Calculated properties

Task: estimate the r2SCAN result for a (001)-oriented surface of MnP-type NiSi (8.5 Å slab).
Answer: E$_{vac}$ − E$_F$ 4.55 eV
Experimentally, NiSi (Pnma) has a work function of 4.82 eV.

Q: What does PBE give for the (010) surface of MoSi2C3 (Imm2) (9.6 Å film)?
A: The E$_{vac}$ − E$_F$ is 5.16 eV.

Task: estimate the PBEsol result for a (001)-oriented surface of NbTa$_2$Ge$_6$ (C222) (6.8 Å slab).
Answer: E$_{vac}$ − E$_F$ 4.39 eV

Task: estimate the RPBE result for a (110)-oriented surface of NiIrSi$_2$ (Pmm2) (8.9 Å slab).
Answer: E$_{vac}$ − E$_F$ 4.70 eV

Q: What does PBE give for a (110)-oriented surface of NbVN$_2$ (Cmc2$_1$) (7.9 Å slab)?
A: The E$_{vac}$ − E$_F$ is 2.75 eV.

Q: What does LDA give for a two-dimensional structure of SnTiS$_2$Se$_2$ (Cm) (2-layer-thick film) (remark: doubtful)?
A: The E$_{vac}$ − E$_F$ is 5.98 eV.

Task: estimate the WC result for a (001)-oriented surface of B1 ScN (13.5 Å slab).
Answer: E$_{vac}$ − E$_F$ 3.56 eV

Q: What does PBEsol give for Cl substituting for Te (ClTe) in a sheet of CuTe (25% Cl-doped) (remark: doubtful)?
A: The E$_{vac}$ − E$_F$ is 4.90 eV.

Q: What does WC give for a two-dimensional structure of Pb$_3$Si$_2$C$_3$ (P3m1) (1-layer slab) (remark: doubtful)?
A: The E$_{vac}$ − E$_F$ is 4.03 eV.

Q: What does PW91 give for a (10-10)-oriented surface of NiPd (R-3m) (3.8 Å slab)?
A: The E$_{vac}$ − E$_F$ is 4.77 eV.

Task: estimate the PBE result for a (001)-oriented surface of ScBN$_2$ (C2/m) (4.9 Å slab).
Answer: E$_{vac}$ − E$_F$ 4.52 eV

Task: estimate the PBEsol result for the (0001) surface of CoCu2 (P-3m1) (12.7 Å film).
Answer: E$_{vac}$ − E$_F$ 4.99 eV

Task: estimate the PBEsol result for a (010)-oriented surface of TiHfC (Cmmm) (15.3 Å slab).
Answer: E$_{vac}$ − E$_F$ 3.56 eV

Task: estimate the PBEsol result for a (0001)-oriented surface of hexagonal NbSi$_2$ (4.4 Å slab).
Answer: E$_{vac}$ − E$_F$ 4.40 eV
When NbSi2 (P6222) is measured, the work function is 4.19 eV (298 K).

Task: estimate the PBE result for a (001)-oriented surface of CuBa$_2$O$_3$ (Immm) (12.9 Å slab).
Answer: E$_{vac}$ − E$_F$ 1.31 eV

Task: estimate the r2SCAN+D3(BJ)-ATM result for the (100) surface of In6Al (C2/m) (11.7 Å film).
Answer: E$_{vac}$ − E$_F$ 3.96 eV

Q: What does PBE+D3(BJ) give for a (101)-oriented surface of CuO (P4$_2$/mmc) (7.6 Å slab)?
A: The E$_{vac}$ − E$_F$ is 5.38 eV.
As measured, CuO (C2/c) has a work function of 5.34 eV (photoemission).

Q: What does PBEsol give for the (100) surface of rutile CrO2 (P42/mnm) (6.6 Å film)?
A: The E$_{vac}$ − E$_F$ is 6.00 eV.

Q: What does PBEsol give for the (11-20) surface of CSi3 (R3m) (6.7 Å film)?
A: The E$_{vac}$ − E$_F$ is 4.81 eV.

Task: estimate the PBE result for a two-dimensional structure of ZrTe$_2$.
Answer: E$_{vac}$ − E$_F$ 4.84 eV

Q: What does PBEsol give for a (001)-oriented surface of lautite (CuAsS) (Pnma) (5.4 Å slab)?
A: The E$_{vac}$ − E$_F$ is 4.73 eV.

Task: estimate the rev-vdW-DF2 result for a two-dimensional structure of In$_2$SbCl (P-6m2) (3-layer-thick film) (remark: doubtful).
Answer: E$_{vac}$ − E$_F$ 3.46 eV

Q: What does PBE give for a (10-10)-oriented surface of MoTiN$_2$ (P-3m1) (9.9 Å slab)?
A: The E$_{vac}$ − E$_F$ is 4.18 eV.

Task: estimate the PBEsol result for a (11-20)-oriented surface of CdI2-type PdTe$_2$ (6.1 Å slab).
Answer: E$_{vac}$ − E$_F$ 4.85 eV